[r2SCAN] In3AgY4 [P4/mmm]: mean Bader basin volume (Y) = 18.2 Å³, mean Bader basin volume (Ag) = 29.9 Å³, mean Bader basin volume (In) = 34.8 Å³